r²SCAN gives B bound to the Si vacancy in molybdenum disilicide in I4/mmm (remark: not checked against measurements) a log10 of the vacancies per host atom needed to trap half of the B (100 °C) of -39.4, a log10 of the vacancies per host atom needed to trap half of the B (400 °C) of -22.3 and a log10 of the vacancies per host atom needed to trap half of the B (800 °C) of -14.4.
r²SCAN+rVV10 on rescaled r²SCAN geometries predicts that B bound to the Ti vacancy in Ti2CN in I41/amd (remark: not checked against measurements) has a log10 of the vacancies per host atom needed to trap half of the B (100 °C) of -60.4, a log10 of the vacancies per host atom needed to trap half of the B (400 °C) of -33.7 and a log10 of the vacancies per host atom needed to trap half of the B (800 °C) of -21.3.
r²SCAN+rVV10 on rescaled r²SCAN geometries gives B bound to the Si vacancy in trimolybdenum silicide in Pm-3n (remark: not checked against measurements) a log10 of the vacancies per host atom needed to trap half of the B (100 °C) of -74.1, a log10 of the vacancies per host atom needed to trap half of the B (400 °C) of -41.2 and a log10 of the vacancies per host atom needed to trap half of the B (800 °C) of -25.9.